With rev-vdW-DF2, we obtain for the reaction MoCp2Cl2* → MoCpCl2* + (Cp)* on Mo(110) precovered with 3.4 C2H5 per nm² (1.75 nm² cell) (remark: this method missed its lab check on clean surfaces' barriers; any barrier to entering the layer is left out; only an estimate, as no saddle converged) a saddle-point energy with respect to the gaseous reactant of -1.48 eV.
With rev-vdW-DF2, we obtain for the elementary step Ir(CH2CHCH2)3* → Ir(CH2CHCH2)2* + CH2CHCH2* on Ir(211) at an H precoverage of 5.5 nm⁻² (slab cell with a surface area of 1.82 nm²) (remark: this method missed its lab check on clean surfaces' barriers; any barrier to entering the layer is left out) a saddle-point energy with respect to the gaseous reactant of -3.35 eV.
With RPBE//rev-vdW-DF2, we obtain for the reaction N2H4* → 2 NH2* on Ru(10-15) precovered with 1.2 dmpd per nm² (1.69 nm² cell, dmpd: 2,4-dimethylpentadienyl) (remark: any barrier to entering the layer is left out) a saddle-point energy with respect to the gaseous reactant of -0.40 eV.
Calculations on the reaction Rh(acac)(cod)* → Rh(cyclo[CH2CH2CHCHCH2CHCHCH])(acac)* + H* on Rh(111) precovered with 5.1 O per nm² (1.57 nm² cell, acac: acetylacetonate, cod: 1,5-cyclooctadiene) with rev-vdW-DF2 (remark: this method missed its lab check on clean surfaces' barriers; any barrier to entering the layer is left out) yield a saddle-point energy with respect to the gaseous reactant of -0.95 eV.
Calculations on the reaction CoCp(CO)2* → Co(CO)2* + (Cp)* on Co/Si-terminated CoSi(100) precovered with 6.4 Cl per nm² (1.56 nm² cell) with rev-vdW-DF2 (remark: this method missed its lab check on clean surfaces' barriers; the surface itself rearranges; the layer rearranges into a higher form than its reference, and a lower one may exist; any barrier to entering the layer is left out; DFT didn't follow the whole path) yield a saddle-point energy with respect to the gaseous reactant of 0.25 eV.
With RPBE//rev-vdW-DF2, we obtain for the surface reaction WCl6_ad → WCl5_ad + Cl_ad on Si-terminated WSi2(112) (tetragonal phase) in the presence of 18.5 coadsorbed W per nm² (slab cell with a surface area of 1.24 nm²) (remark: the layer is metastable; only an estimate, as no saddle converged) a saddle-point energy with respect to the gaseous reactant of -3.96 eV.